r2SCAN predicts that Au4Ga2La3 (C2/m) has an electric field gradient V_zz at Ga of 10.2 ×10²¹ V/m², an electric field gradient asymmetry η at the gallium nucleus of 0.13, an unsigned quadrupole coupling constant (QCC) of Ga of 42.3 MHz and a highest zero-field quadrupole resonance frequency of the Ga nuclei of 21.2 MHz.
r2SCAN+U predicts that BaSrCoO4 (P21/m) has an electric field gradient V_zz at Ba of -8.30 ×10²¹ V/m², an electric field gradient asymmetry η at the barium nucleus of 0.27, an unsigned quadrupole coupling constant (QCC) of Ba of 47.4 MHz, a highest zero-field quadrupole resonance frequency of the Ba nuclei of 24.0 MHz, an electric field gradient V_zz at Sr of -6.76 ×10²¹ V/m² and an electric field gradient asymmetry η at the strontium nucleus of 0.63.
r2SCAN gives Ti2W (I4/mmm) an electric field gradient V_zz at Ti of -0.41 ×10²¹ V/m², an electric field gradient asymmetry η at the titanium nucleus of 0.00, an unsigned quadrupole coupling constant (QCC) of Ti of 2.42 MHz, a highest zero-field quadrupole resonance frequency of the Ti nuclei of 0.520 MHz, an electric field gradient V_zz at W of 12.7 ×10²¹ V/m² and an electric field gradient asymmetry η at the tungsten nucleus of 0.00.
r2SCAN gives Bi2Pd9Te (P4/mmm) an electric field gradient V_zz at Bi of -4.24 ×10²¹ V/m², an electric field gradient asymmetry η at the bismuth nucleus of 0.00, an unsigned quadrupole coupling constant (QCC) of Bi of 43.3 MHz and a highest zero-field quadrupole resonance frequency of the Bi nuclei of 7.21 MHz.
r2SCAN gives CuGaMg2Se4 (I-42m) an electric field gradient V_zz at Cu of 1.90 ×10²¹ V/m², an electric field gradient asymmetry η at the copper nucleus of 0.00, an unsigned quadrupole coupling constant (QCC) of Cu of 10.1 MHz, a highest zero-field quadrupole resonance frequency of the Cu nuclei of 5.07 MHz, an electric field gradient V_zz at Mg of -0.34 ×10²¹ V/m² and an electric field gradient asymmetry η at the magnesium nucleus of 0.00.
r2SCAN+U predicts that Tl2UI4Br2 (C2/m) has an electric field gradient V_zz at Tl of -1.93 ×10²¹ V/m², an electric field gradient asymmetry η at the thallium nucleus of 0.46, an electric field gradient V_zz at I of -8.14 ×10²¹ V/m², an electric field gradient asymmetry η at the iodine nucleus of 0.71, an unsigned quadrupole coupling constant (QCC) of I of 135 MHz and a highest zero-field quadrupole resonance frequency of the I nuclei of 37.6 MHz.
r2SCAN predicts that perovskite-type BRh3Tm has an electric field gradient V_zz at Tm of 0.00 ×10²¹ V/m², an electric field gradient V_zz at Rh of -3.74 ×10²¹ V/m², an electric field gradient asymmetry η at the rhodium nucleus of 0.00 and an electric field gradient V_zz at B of 0.00 ×10²¹ V/m².
r2SCAN predicts that Ag2BiSc (P4/mmm) has an electric field gradient V_zz at Sc of 0.56 ×10²¹ V/m², an electric field gradient asymmetry η at the scandium nucleus of 0.00, an unsigned quadrupole coupling constant (QCC) of Sc of 2.96 MHz, a highest zero-field quadrupole resonance frequency of the Sc nuclei of 0.634 MHz, an electric field gradient V_zz at Ag of -4.92 ×10²¹ V/m² and an electric field gradient asymmetry η at the silver nucleus of 0.00.
r2SCAN+rVV10 gives Ag5GeTe6 (C2/m) an electric field gradient V_zz at Ge of 0.78 ×10²¹ V/m², an electric field gradient asymmetry η at the germanium nucleus of 0.50, an unsigned quadrupole coupling constant (QCC) of Ge of 3.68 MHz and a highest zero-field quadrupole resonance frequency of the Ge nuclei of 0.601 MHz.
r2SCAN predicts that Al2CuSe4 (I-42m) has an electric field gradient V_zz at Cu of 1.36 ×10²¹ V/m², an electric field gradient asymmetry η at the copper nucleus of 0.00, an unsigned quadrupole coupling constant (QCC) of Cu of 7.22 MHz, a highest zero-field quadrupole resonance frequency of the Cu nuclei of 3.61 MHz, an electric field gradient V_zz at Al of -0.23 ×10²¹ V/m² and an electric field gradient asymmetry η at the aluminum nucleus of 0.00.
r2SCAN+rVV10 gives Ni2(m-dobdc) (C8H2Ni2O6) an electric field gradient V_zz at Ni of 9.69 ×10²¹ V/m², an electric field gradient asymmetry η at the nickel nucleus of 0.49, an unsigned quadrupole coupling constant (QCC) of Ni of 38.0 MHz and a highest zero-field quadrupole resonance frequency of the Ni nuclei of 19.7 MHz.
r2SCAN predicts that GaIr3La2 (R-3m) has an electric field gradient V_zz at La of 6.86 ×10²¹ V/m², an electric field gradient asymmetry η at the lanthanum nucleus of 0.00, an unsigned quadrupole coupling constant (QCC) of La of 34.2 MHz, a highest zero-field quadrupole resonance frequency of the La nuclei of 7.32 MHz, an electric field gradient V_zz at Ga of -5.85 ×10²¹ V/m² and an electric field gradient asymmetry η at the gallium nucleus of 0.00.